Computed values

hydroxylated wurtzite ZnO(0001), with 5.6 bridging OH per nm², reaction O-GaCl2* + H2O → O-GaCl(OH)* + HCl (co-reactant's ligand exchange; following O-H* + GaCl3 → O-GaCl2* + HCl; the grafted Ga is bonded to one O and one OH of the surface), 1.08 nm² cell; HSE06-D3(BJ)//r2SCAN+rVV10 (remark: r2SCAN+rVV10 missed its lab check on barriers; the barrier may be largely the molecule's release from another site; the path ends above the lowest product, and the step's own rise may be far lower; the polar slab has an unscreened field; the products lie above the transition state; the reference surface relaxed to a lower form; the saddle covers only part of the step); overall activation energy, largest rise from any state to a later one, with desorption included: 3.18 eV
SiO2 on strained Si0.5Ge0.5(001), lattice-matched in-plane to Si, Si dangling bond (backed by two Si and one Ge, a centre of the Pb family) near the interface, 0.9 Å into the Si0.5Ge0.5 from interface 1, total charge -1, reaction: Si-H + H in a bond of the channel → bare Si + H2; DFT-HSE06 (remark: one path at one site in one model; the bonds that change differ from those named; the products have a lower arrangement; this method missed its lab check); energy of the final state relative to the neutral dangling bond alone, H2 in the gas and an electron at the conduction edge of Si0.5Ge0.5: -0.16 eV
F in-diffusion at θ-CuAl2(001) (Al termination), initial state: most stable surface site, final state: most stable subsurface site down to 2.15 Å, moving atom: the most weakly adsorbed of 7 F per cell (9.6 nm⁻²), others remain adsorbed; r2SCAN+rVV10 on rescaled rev-vdW-DF2 geometries (remark: not checked against measurements; the layer reconstructs the surface, and other reconstructions may be lower; a whole plane shifted sideways, so it may depend on the slab's size; the saddle leads to a state with a displaced host atom); overall energy barrier without zero-point correction: 1.55 eV
reaction MoH2Cp2* → MoH2(cyclo[CCHCHCHCH])(Cp)* + H* on Mo/N-terminated β-Mo2N(001); r2SCAN+rVV10//rev-vdW-DF2 (remark: the same calculation in rev-vdW-DF2 missed its lab check; an adsorbate's ring lies on the surface, and has nearly left its metal; it probably has a faster way to split); forward activation barrier from the adsorbed reactant: 0.53 eV